Calculated properties

We ran TPSS on TaInS₂ (space group P6̄m2) (+2.4% uniaxial strain along [0001], other dimensions held) (remark: doubtful) and found that its elastic strain energy is 4.600 meV atom⁻¹.
When Hf3Ta3Sn2 (space group R32) is calculated with r2SCAN+D3(BJ)+SOC, the atomic volume is 19.7 Å³ per atom.